Simulation summary

According to optB88-vdW//rev-vdW-DF2, the dissociation of adsorbed Rh(CH2CHCH2)(CO)2 into adsorbed Rh(CH2CHCH2)(CO) and CO on mixed Al/Rh-terminated RhAl(110) precovered with 15.8 aluminum atoms per nm² (surface cell area 1.01 nm²) (remark: the same calculation in rev-vdW-DF2 missed its lab check on clean surfaces' barriers; the surface itself rearranges) has an activation energy from the adsorbed reactant of 0.56 eV and a transition-state energy relative to the gas-phase reactant of -1.70 eV.